Computed values

MACE-MPA-0 (machine-learned potential) gives Pb3S2Se (space group P-3m1) (remark: without LO-TO splitting) a highest optical phonon frequency at Γ of 258 1/cm.

MACE-MPA-0 (machine-learned potential) predicts that TiTaSi2 (space group P-6m2) (+2.4% uniaxial strain along [001]) (remark: without LO-TO splitting) has a highest optical phonon frequency at Γ of 238 1/cm.